First-principles data

the reaction SiHOCH(CH3)2* → CH3CH(CH3)O* + SiH* on Si-terminated C49-TiSi2(021) (axes a < c < b) / optB88-vdW//rev-vdW-DF2 (remark: not checked against measurements; the surface itself rearranges) / ΔrE for separately adsorbed species -0.72 eV